First-principles data

rev-vdW-DF2 run on the reaction Ta(NH2)Cp(CO)2* → Ta(NH2)Cp(CO)* + CO* on N-terminated ε-TaN(10-11) finished: Ta-C bond length in the transition state (breaking bond) = 3.35 Å, magnitude of the imaginary vibrational wavenumber at the saddle point, slab kept rigid = 132 cm-1, q_ads(TS), net Bader charge = -1.72 e, change in forward activation energy on including zero-point energy = -0.03 eV